Calculated properties

crystal; case; method; remark; result
B_C defect near the polar-face SiO2/4H-SiC interface; 1.3 Å into the 4H-SiC from interface 1, the Si face, (0001), of 4H-SiC against SiO2, at a site bonded to 4 Si, Fermi level at the VBM of 4H-SiC, against α-rhombohedral B and graphite; HISS; "one site in one model; includes a wider rearrangement of the stack; not checked against measurements"; formation energy (charge +1) 3.32 eV
oxygen vacancy near the Al2SiO5/GaN(0001) interface; 0.8 Å into the amorphous Al2SiO5 from interface 1, the Ga face, (0001), of GaN against Al2SiO5, total charge 0, reaction: the O vacancy + H2 → 2 H on its cations; HSE06 + transition-state theory with a kT/h prefactor; "one path at one site in one model; the reactants have a lower arrangement; not checked against measurements"; "log10 of the zero-point-corrected forward rate per second (at 125 °C) 8.9; log10 of the zero-point-corrected forward rate per second (at 400 °C) 10.7"
elementary step Rh(MeNC(Me)NMe)(CO)2* → Rh(CH3NC(CH3)NCH2)(CO)2* + H* on a CH3-precovered (6.4 nm⁻²) Rh(111) slab; 1.57 nm² cell, Me-amd: N,N'-dimethylacetamidinate; harmonic transition-state theory on r²SCAN+rVV10//rev-vdW-DF2; "the same calculation in rev-vdW-DF2 missed its lab check on clean surfaces' barriers; the slab's lower magnetic state isn't used; may be too fast, as any rise to the separated fragments isn't counted"; "log10 of the forward rate constant in s⁻¹ (200 °C) 4.3; log10 of the forward rate constant in s⁻¹ (300 °C) 5.8; log10 of the forward rate constant in s⁻¹ (400 °C) 6.9"
clean cubic TaN(100) in a distorted geometry; "Cl atom (bonded to Ti, and to Ta of the surface; one of 4 alike) of intact adsorbed TiCl4, coverage 0.65 × 10¹⁴ cm⁻²"; r²SCAN+rVV10; "the thin slab distorts; the surface is metastable, as it has a lower form"; "bond length Cl-Ti 2.47 Å; bond length Cl-Ta (to the surface) 2.51 Å; height above the adsorbate-free surface's top heavy atom 1.8 Å"